DFT results

ordered W$_{0.5}$Mo$_{0.5}$S$_{2}$ (P$\bar{6}$m2), at 1.5 GPa / PBE+D3(BJ) / lattice constant a 3.138 Å / lattice constant c 11.88 Å / density 6.687 g/cm³ / mean distance to the nearest neighbour 2.399 Å / shortest distance from W to its first shell of neighbours 2.403 Å / longest distance from W to its first shell of neighbours 2.403 Å
Ta$_{2}$WMo$_{2}$ (I4mm) / PBEsol / lattice constant a 3.179 Å / lattice constant c 15.97 Å / density 15.17 g/cm³ / mean distance to the nearest neighbour 2.731 Å / shortest distance from W to its first shell of neighbours 2.704 Å / longest distance from W to its first shell of neighbours 3.248 Å
Sc$_{2}$GaN$_{3}$ (I4/mmm), -3.6% strain applied along the [001] axis / PBEsol / lattice constant a 3.162 Å / lattice constant c 12.68 Å / density 5.281 g/cm³ / mean distance to the nearest neighbour 2.072 Å / shortest distance from N to its first shell of neighbours 2.067 Å / longest distance from N to its first shell of neighbours 2.236 Å
Ta$_{2}$S$_{5}$ (C2/m) / PBEsol / lattice constant a 15.14 Å / lattice constant b 4.659 Å / density 4.959 g/cm³ / mean distance to the nearest neighbour 2.277 Å / β of the conventional cell 91.36 ° / shortest distance from Ta to its first shell of neighbours 2.180 Å